Simulation summary

| Formula | Case | Functional | Rh-N distance (breaking bond) [Å] | Rh-N Mayer bond order (breaking bond) | Si-H distance (breaking bond) [Å] | Si-H Mayer bond order (breaking bond) | Rh-H distance (forming bond) [Å] | Rh-H Mayer bond order (forming bond) |
|---|---|---|---|---|---|---|---|---|
| transition state of the gas-phase ligand exchange Rh(Me-amd)(CO)2 + Si2H6 → RhH(CO)2 + CH3NC(CH3)N(CH3)SiH2SiH3 | singlet path; Me-amd: N,N'-dimethylacetamidinate | ωB97X-D3(BJ) | 2.06 | 0.52 | 1.56 | 0.63 | 1.77 | 0.35 |